Calculated properties

Crystal & Case & Functional & Remark & Energy of the singlet relative to the triplet [kJ/mol] \\
\hline
gaseous Mo(NH2NH)I3 & - & PW6B95-D3(BJ)//ωB97X-D3(BJ) & the singlet is spin-contaminated, so the true gap may be twice this & 29.5 \\
gaseous RhO(acac)(cod) & acac: acetylacetonate, cod: 1,5-cyclooctadiene & PBE0-D3(BJ)//ωB97X-D3(BJ) & the singlet is spin-contaminated, so the true gap may be twice this & 20.7 \\
gaseous Rh(acac)Cl2 & acac: acetylacetonate & PBE0-D3(BJ)//ωB97X-D3(BJ) & - & 14.2 \\